DFT results

Formula, Symmetry, System, Theory, Remark, Result
the gas-phase oxygen transfer Ir(EtCp) + N2O → IrO(EtCp) + N2, -, -, ωB97X-D3(BJ), -, "activation entropy at 298 K and 1 bar (from separated reactants, triplet path) -162.1 J/(mol K); zero-point contribution to the activation enthalpy (from separated reactants, triplet path) -3.8 kJ/mol"
amorphous 1:1:2 indium-gallium-zinc oxide, -, "Zn atom (bonded to 4 O at 1.93 to 2.04 Å) (the higher in coupling of 2 such), defect-free, melt-quenched sample 4", HSE06 on r2SCAN geometries, such values missed their lab check; a learned potential made the glass, quadrupole coupling C_Q of ⁶⁷Zn 14.5 MHz
bare Ru(0001) surface, -, "reaction HfI4 → HfI3* + I* at a full inhibitor layer of butylphosphonic acid (bound by BuPO3H2 → PC4H10O3* + ½ H2; 5.7 per nm²), 1.57 nm² of surface per supercell", rev-vdW-DF2//r2SCAN+rVV10, "not checked against measurements; from a constrained structure, not a true saddle; the inhibitors move aside, over an unknown barrier; the reference layer relaxed to a lower form", "transition-state energy (relative to the separated reactants) 6.26 eV; activation barrier (from the adsorbed state) 6.76 eV; shift of the transition-state energy by the inhibitor (inhibited less uninhibited surface, each at its best site) 11.20 eV"
melt-quenched amorphous InGaZnO4 (quench rate 270 K/ps), -, "O atom (bonded to 1 In, 1 Ga and 1 Zn at 1.79 to 2.13 Å), defect-free, melt-quenched sample 3", r2SCAN, such values missed their lab check; a learned potential made the glass, quadrupole coupling C_Q of ¹⁷O 5.00 MHz; field-gradient asymmetry η 0.85
low quartz (silica), -, "F_{i}–Ge_{Si}, charge 0, spin 1/2, about C1 symmetry, nucleus: O with 1 Si at 1.67 Å and 1 Ge at 1.97 Å, with the most spin", DD-PBE0 on HSE06 geometries, "HSE06, which gave the structure, may spread the hole too far", isotropic ¹⁷O hyperfine coupling a -62.0 MHz; axial ¹⁷O hyperfine coupling b (A∥ = a + 2b) -126 MHz; quadrupole coupling eQVzz/h of ¹⁷O -12.0 MHz; net spin on the atom (in its Voronoi cell) 0.781 electrons
clean TiN(100), -, "surface Ti atom (bonded to 5 N, and to Pt of the adsorbate; 0.2 Å above the adsorbate-free surface's top heavy atom) beside intact adsorbed Pt(MeCp)Me3, surface coverage 0.86 nm⁻²", r2SCAN+rVV10, "partly dissociated, with a bond stretched by over 18%", shortest bond length Ti-N 2.12 Å; longest bond length Ti-N 2.29 Å; bond length Ti-Pt (to the adsorbate) 2.40 Å
amorphous indium gallium oxide with an atomic In:Ga ratio of 1:1, -, "In atom (bonded to 5 O; 3.49 Å from the defect) at an O vacancy (charge 0; the missing O was bonded to 1 In and 2 Ga; nearest metals Ga at 1.5 Å, Ga at 1.6 Å, In at 2.3 Å, In at 3.5 Å and Ga at 3.6 Å)", r2SCAN, not checked against measurements; a learned potential made the glass; includes a lasting rearrangement of the glass; with the core hole its sign may differ, initial-state In 1s binding-energy shift (relative to its element's mean in the defect-free film) 0.35 eV; initial-state In 1s binding-energy shift (relative to the same atom without the defect) -0.08 eV
hafnium disilicide (HfSi2), Cmcm, "exchange of a host Si atom with a neighboring Si vacancy, diffusion step of 3.41 Å between Si sites, from 4c (closest atom Si, 2.58 Å away) to 4c (closest atom Si, 2.39 Å away), displacement -0.5, 0.2, 0 in lattice coordinates", RPBE, not checked against measurements, energy barrier 1.63 eV; energy barrier of the reverse jump 1.00 eV